hydroxylated ZnO(10-10) surface of wurtzite with 3.0 terminal OH, 3.0 bridging OH and 3.0 H2O molecules per nm², C atom (in C4H10AlO; bonded to H, O and 2 C) of the adsorbed product of the step O-H* + AlMe2(OiPr) → O-AlMe(OiPr)* + CH4, coverage 0.75 per nm² | r²SCAN+rVV10 (remark: the product may have lower forms) | r(C-H): 1.10 Å | r(C-O): 1.42 Å | d(C–C): 1.52 Å | height along the surface normal, measured from the adsorbate-free slab's topmost heavy atom: 1.4 Å
bare Cu(111), C atom (in C5H5; bonded to H and 2 C, and to Cu of the surface; one of 5 alike) of reacted LaCp3 (split into C10H10La (on Cu) and C5H5 (on Cu)), coverage 1.14 per nm² | r²SCAN+rVV10 (remark: other products may be lower) | r(C-H): 1.09 Å | smallest bond length d(C–C): 1.43 Å | longest C–C bond: 1.44 Å | interatomic distance of the C-Cu bond (adsorbate to substrate): 2.18 Å | height along the surface normal, measured from the adsorbate-free slab's topmost heavy atom: 2.2 Å
α-cristobalite SiO2 (101) with silanol number α_OH = 4.9 nm⁻² (single silanols), C atom (in C4H10GaO3; bonded to 2 H, C and Ga; one of 2 alike) of the adsorbed product of the step O-GaEt2* + O3 → O-GaEt(CH2CH2-OOOH)* (earlier: GaEt3 binds at O-H and loses Et as C2H6), coverage 0.61 per nm² | r²SCAN+rVV10 (remark: the product may have lower forms) | r(C-H): 1.09 Å | d(C–C): 1.52 Å | r(C-Ga): 1.96 Å | height along the surface normal, measured from the adsorbate-free slab's topmost heavy atom: 1.7 Å
p(2×2) asymmetric-dimer reconstruction of clean Ge(100), C atom (in C2H5; bonded to 2 H and C, and to Ge of the surface) of reacted AlEt3 (split into C4H10Al (on Ge) and C2H5 (on Ge)), coverage 0.78 per nm² | r²SCAN+rVV10 (remark: other products may be lower) | r(C-H): 1.09 Å | d(C–C): 1.52 Å | interatomic distance of the C-Ge bond (adsorbate to substrate): 1.98 Å | height along the surface normal, measured from the adsorbate-free slab's topmost heavy atom: 1.5 Å
bare bixbyite In2O3(111), C atom (bonded to 3 H and N; one of 2 alike) of intact adsorbed SiMe3(NMe2), coverage 0.56 per nm² | r²SCAN+rVV10 | r(C-H): 1.09 Å | r(C-N): 1.48 Å | height along the surface normal, measured from the adsorbate-free slab's topmost heavy atom: 1.5 Å
Si(100)-(2×1), with one H on each dimer atom, C atom (in C7H9Mn; bonded to 3 H and C) of the adsorbed product of the step Si-H* + Mn(EtCp)2 → Si-Mn(EtCp)* + EtCpH, coverage 0.85 per nm² | r²SCAN+rVV10 (remark: the product may have lower forms) | r(C-H): 1.09 Å | d(C–C): 1.53 Å | height along the surface normal, measured from the adsorbate-free slab's topmost heavy atom: 4.3 Å
bare cubic TaN(100), distorted, C atom (bonded to 3 H and C; one of 2 alike) of intact adsorbed Ru(EtCp)2, coverage 0.65 per nm² | r²SCAN+rVV10 (remark: the thin slab distorts; the surface is metastable, as it has a lower form; a lower magnetic state wasn't used; partly dissociated, with a bond stretched by over 18%; a bond of the surface opens) | r(C-H): 1.09 Å | d(C–C): 1.53 Å | height along the surface normal, measured from the adsorbate-free slab's topmost heavy atom: 4.4 Å
clean (111)-oriented Cu2O surface, C atom (in C3H9Si; bonded to 3 H and Si; one of 2 alike) of reacted SiMe3Cl (split into C3H9Si (on Cu and O) and Cl (on Cu)), coverage 0.81 per nm² | r²SCAN+rVV10 (remark: another termination may be more stable; the surface is metastable, as it has a lower form; includes a rearrangement of the slab; other products may be lower) | r(C-H): 1.09 Å | r(C-Si): 1.85 Å | height along the surface normal, measured from the adsorbate-free slab's topmost heavy atom: 2.2 Å
chlorinated α-Al2O3(0001) surface holding 5.1 bridging OH and 5.1 terminal Cl per nm², C atom (in C4H10AlO; bonded to 3 H and Al) of the adsorbed product of the step O-H* + AlMe2(OiPr) → O-AlMe(OiPr)* + CH4, coverage 0.73 per nm² | r²SCAN+rVV10 (remark: the product may have lower forms) | r(C-H): 1.09 Å | r(C-Al): 1.94 Å | height along the surface normal, measured from the adsorbate-free slab's topmost heavy atom: 0.3 Å
clean Rh(111) surface, C atom (bonded to H and 2 C, and to Rh of the surface; one of 3 alike) of intact adsorbed Pt(MeCp)Me3, coverage 1.01 per nm² | r²SCAN+rVV10 (remark: partly dissociated, with a bond stretched by over 18%) | r(C-H): 1.08 Å | smallest bond length d(C–C): 1.43 Å | longest C–C bond: 1.50 Å | interatomic distance of the C-Rh bond (adsorbate to substrate): 2.16 Å | height along the surface normal, measured from the adsorbate-free slab's topmost heavy atom: 2.3 Å
clean Ni(111) surface, C atom (in C6H5CoO; bonded to H, 2 C and Co; one of 5 alike) of the adsorbed product of the step CoCp(CO)2 → Co(C5H5)(CO)* + CO*, coverage 1.20 per nm² | r²SCAN+rVV10 (remark: the product may have lower forms) | r(C-H): 1.08 Å | smallest bond length d(C–C): 1.42 Å | longest C–C bond: 1.43 Å | r(C-Co): 2.10 Å | height along the surface normal, measured from the adsorbate-free slab's topmost heavy atom: 3.1 Å
bare Al(111), C atom (in CH2O; bonded to 2 H and O, and to Al of the surface) of the adsorbed product of the step OMe* → H2C=O* + H* (earlier: OMe is adsorbed alone), coverage 0.91 per nm² | r²SCAN+rVV10 (remark: the product may have lower forms) | r(C-H): 1.09 Å | r(C-O): 1.49 Å | interatomic distance of the C-Al bond (adsorbate to substrate): 2.01 Å | height along the surface normal, measured from the adsorbate-free slab's topmost heavy atom: 1.8 Å
amorphous HfO2 with 6.7 OH per nm², C atom (bonded to 3 H and F) of intact adsorbed CH3F, coverage 0.84 per nm² | r²SCAN+rVV10 (remark: one small patch, and a learned potential made the glass) | r(C-H): 1.09 Å | r(C-F): 1.42 Å | height along the surface normal, measured from the adsorbate-free slab's topmost heavy atom: -1.1 Å
clean (110)-oriented GaAs surface, C atom (bonded to 2 H, C and Al; one of 2 alike) of intact adsorbed AlEt3, coverage 0.74 per nm² | r²SCAN+rVV10 (remark: partly dissociated, with a bond stretched by over 18%) | r(C-H): 1.10 Å | d(C–C): 1.53 Å | r(C-Al): 1.97 Å | height along the surface normal, measured from the adsorbate-free slab's topmost heavy atom: 3.1 Å
hydroxylated hexagonal La2O3(0001) surface at a coverage of 10.0 OH nm⁻², C atom (bonded to 3 H and C; one of 2 alike) of intact adsorbed iPrOH, coverage 0.83 per nm² | r²SCAN+rVV10 (remark: one of several forms of this termination; the surface is metastable, as it has a lower form) | r(C-H): 1.09 Å | d(C–C): 1.52 Å | height along the surface normal, measured from the adsorbate-free slab's topmost heavy atom: 1.8 Å